{"formula": "reaction Ru(C2H5)Cp(CO)2(g) + 2 HCHO(g) → Ru(s) + 7/2 C2H2(g) + 4 CO(g) + 7/2 H2(g)", "xc": "rev-vdW-DF2", "remark": "this method missed its lab check, putting depositions too far uphill", "reaction energy from total electronic energies [eV]": 10.90, "Δ_rG at 200 °C, p_i = 1 bar for every gas [eV]": 4.33, "Δ_rG at 300 °C, p_i = 1 bar for every gas [eV]": 3.18, "Δ_rG at 400 °C, p_i = 1 bar for every gas [eV]": 2.02}
{"formula": "reaction Rh(CH2CHCH2)(CO)2(g) → Rh(s) + 3/2 C2H2(g) + 2 CO(g) + H2(g)", "xc": "r2SCAN+rVV10//rev-vdW-DF2", "remark": "this method missed its lab check, putting depositions too far uphill", "reaction energy from total electronic energies [eV]": 4.89, "Δ_rG at 200 °C, p_i = 1 bar for every gas [eV]": 2.19, "Δ_rG at 300 °C, p_i = 1 bar for every gas [eV]": 1.71, "Δ_rG at 400 °C, p_i = 1 bar for every gas [eV]": 1.23}
{"formula": "reaction 7/2 NiSi(s) + SiH3N(CH3)2(g) → 7/4 Ni2Si(s) + 1/4 Si3N4(s) + 2 SiC(s) + 9/2 H2(g)", "xc": "optB88-vdW//rev-vdW-DF2", "remark": "not checked against measurements", "reaction energy from total electronic energies [eV]": -1.69, "Δ_rG at 200 °C, p_i = 1 bar for every gas [eV]": -3.96, "Δ_rG at 300 °C, p_i = 1 bar for every gas [eV]": -4.29, "Δ_rG at 400 °C, p_i = 1 bar for every gas [eV]": -4.62}
{"formula": "reaction Ir(C2H4)2Cp(g) + 9 NH3(g) → Ir(s) + 9 HCN(g) + 31/2 H2(g)", "xc": "rev-vdW-DF2", "remark": "this method missed its lab check, putting depositions too far uphill", "reaction energy from total electronic energies [eV]": 18.10, "Δ_rG at 200 °C, p_i = 1 bar for every gas [eV]": 5.43, "Δ_rG at 300 °C, p_i = 1 bar for every gas [eV]": 3.52, "Δ_rG at 400 °C, p_i = 1 bar for every gas [eV]": 1.57}